DFT results

intermetallic LaGa2 [P6/mmm] / r2SCAN meta-GGA / highest phonon frequency ω_max: 247 cm^-1 / mean phonon frequency: 128 cm^-1 / first-moment Debye temperature: 245 K / largest phonon band gap: 0 cm^-1 / E_ZPE: 23.8 meV/atom / specific heat at constant volume at 298 K: 0.259 J/(g K)